1. clean GaAs(110) surface, etch step *GaF + F2(g) → *GaF-F + F (on 1 As), where F is shared with Ga (F2 splitting its F-F bond; once the site has reacted with 1 F2), 1.35 nm² slab model: r2SCAN+rVV10 (remark: the molecule first splits at other atoms; the saddle covers only a later part of the step) Ga-F distance at the transition state (a bond that the reaction forms) 2.40 Å, scissile F–F bond length in the transition-state geometry 2.75 angstrom